First-principles data

GGA-PBEsol predicts that a neutral Nb vacancy in TiNbSi4 in Amm2 (30-atom cell) has an average outward movement of the atoms coordinating the defect site of -0.121 Å and a maximum change in position of a host atom of 0.208 Å.